Calculated properties

With r2SCAN+rVV10//rev-vdW-DF2, we obtain for Cu(iPr-amd) adsorbed on Al-terminated θ-CuAl2(001) precovered with 2.7 CH3CH(CH2)CH3 per nm² (1.83 nm² cell, iPr-amd: N,N'-diisopropylacetamidinate) (remark: the same calculation in rev-vdW-DF2 missed its lab check on clean surfaces; the surface itself rearranges; the layer rearranges into a lower form than its reference; the search may have missed a lower arrangement of the layer) an adsorption energy (negative if bound) of -4.87 eV and a change in adsorption energy from the clean surface (positive if weaker) of -0.20 eV.
Calculations on Ti(CH3)Cl3(ads) on Ti5Si3(0001) with Si/Ti termination with optB88-vdW//rev-vdW-DF2 (remark: the same calculation in rev-vdW-DF2 missed its lab check; the program warned about an electronic state; some starts fell apart, so it may be short-lived) yield an adsorption energy (negative if bound) of -2.83 eV and a formation energy (against Ti(s), CH4(g), HCl(g) and H2(g)) of -6.00 eV.
With HSE06-D3//r2SCAN+rVV10, we obtain for SF6 adsorbed on α-cristobalite SiO2(101) with 4.9 F per nm² (coverage 0.61 per nm², intact) (remark: not checked against measurements) an adsorption energy (negative if bound) of -0.23 eV.
With optB88-vdW//rev-vdW-DF2, we obtain for SiH3N(CH3)2 on the Co/Si-terminated (100) surface of CoSi at an initial CH2CHCH2 coverage of 3.4 nm⁻² (surface cell area 1.17 nm²) (remark: the same calculation in rev-vdW-DF2 missed its lab check on clean surfaces; an adsorbed state may be short-lived; it may split as it lands) an adsorption energy (negative if bound) of -0.81 eV and a change in adsorption energy from the clean surface (positive if weaker) of 1.16 eV.
With rev-vdW-DF2, we obtain for CH3OH* on Ir(211) with C5H5 preadsorbed at 1.6 nm⁻² (surface cell area 1.82 nm²) (remark: this method missed its lab check on clean surfaces) an adsorption energy (negative if bound) of -0.80 eV.
With rev-vdW-DF2, we obtain for Mo(CO)6 adsorbed on tetragonal MoSi2(110) with mixed Mo/Si termination (remark: this method missed its lab check) an adsorption energy (negative if bound) of -1.15 eV and a formation energy (against Mo(s), CH4(g), H2O(g) and H2(g)) of 10.28 eV.
With RPBE-D3//r2SCAN+rVV10, we obtain for N2 on 1 ML Cl-capped Si(111) (one Cl atop each top Si) (0.87 intact molecules per nm²) (remark: not checked against measurements) an adsorption energy (negative if bound) of -0.09 eV.
Calculations on Al(N(CH3)2)Cl2 adsorbate on RuAl(110) with mixed Al/Ru termination with rev-vdW-DF2 (remark: this method missed its lab check) yield an adsorption energy (negative if bound) of -2.65 eV and a formation energy (against Al(s), CH4(g), NH3(g), HCl(g) and H2(g)) of -3.19 eV.
Calculations on CO on Mo(321) in the presence of 9.0 nm⁻² of preadsorbed CO (surface cell area 1.11 nm²) with RPBE//rev-vdW-DF2 (remark: the same calculation in rev-vdW-DF2 missed its lab check on clean surfaces; the surface itself rearranges; the layer rearranges into a lower form than its reference; the search may have missed a lower arrangement of the layer) yield an adsorption energy (negative if bound) of -0.68 eV and a change in adsorption energy from the clean surface (positive if weaker) of 0.91 eV.
With rev-vdW-DF2, we obtain for (CH3)3CNH2/Pt(111) (remark: this method missed its lab check) an adsorption energy (negative if bound) of -1.56 eV and a formation energy (against CH4(g), NH3(g) and H2(g)) of 1.04 eV.
Calculations on XeF2 adsorbed on monolayer WS2 (freestanding) (0.72 intact molecules per nm²) with ωB97M-V//r2SCAN+rVV10 (remark: not checked against measurements) yield an adsorption energy (negative if bound) of -0.30 eV.
With HSE06-D3//r2SCAN+rVV10, we obtain for adsorption system of Si2H6 on hydroxylated HfO2(001) (monoclinic phase), 7.6 bridging OH nm^-2 (0.95 intact molecules per nm²) (remark: not checked against measurements) an adsorption energy (negative if bound) of -0.62 eV.